{"formula": "Cs2PdI2Cl4", "sg": "I4/mmm", "xc": "r²SCAN+rVV10 shifted to the HSE06 gap", "ordinary refractive index at 589 nm": 2.18, "n (E ∥ c, λ = 589 nm)": 3.03}
{"formula": "Mg2RuH4", "sg": "Cmcm", "xc": "r²SCAN", "elastic tensor component C44 [GPa]": 57.0, "elastic tensor component C55 [GPa]": 47.7, "elastic tensor component C66 [GPa]": 55.8}
{"formula": "C13H16N4O7", "sg": "P-1", "xc": "HSE", "computed VBM–CBM gap [eV]": 4.3}
{"formula": "La2PtAgGe4", "sg": "Amm2", "xc": "r²SCAN", "Bader partial charge averaged over La sites [e]": 1.57, "Bader partial charge averaged over Pt sites [e]": -1.23, "Bader partial charge averaged over Ag sites [e]": -0.54, "Bader partial charge averaged over Ge sites [e]": -0.34}
{"formula": "Ni3Zn", "sg": "Pm-3m", "xc": "r²SCAN", "cell volume per atom [Å3/atom]": 11}
{"formula": "Ag2Sc2US6", "sg": "C2/m", "xc": "r²SCAN", "computed VBM–CBM gap [eV]": 0.9}
{"formula": "Rb4BaGe3O9", "sg": "C2", "xc": "r²SCAN", "average Bader volume of Rb [Å^3]": 25.8, "average Bader volume of Ba [Å^3]": 24.7, "average Bader volume of Ge [Å^3]": 8.4, "average Bader volume of O [Å^3]": 17.8}
{"formula": "C26H40O2", "sg": "P-1", "xc": "r²SCAN+rVV10", "distance to the convex hull [meV per atom]": 90, "E_coh [eV/atom]": 4.58, "mass density [g/cc]": 1.21}
{"formula": "RhTeS2", "sg": "R-3m", "xc": "r²SCAN", "DOS at EF [per eV per atom]": 0.29}
{"formula": "Fr2TlTaO4", "sg": "Imm2", "xc": "HSE", "computed VBM–CBM gap [eV]": 4.7}
{"formula": "V5WRu2", "sg": "I4/mmm", "xc": "r²SCAN", "minimum vanadium–ruthenium bond distance d_min [Å]": 2.60, "V–V nearest-neighbor distance [Å]": 2.60, "minimum vanadium–tungsten bond distance d_min [Å]": 2.60}
{"formula": "BaCoN", "sg": "Pnma", "xc": "r²SCAN", "average Bader volume of Ba [Å^3]": 27.1, "average Bader volume of Co [Å^3]": 19.6, "average Bader volume of N [Å^3]": 15.4}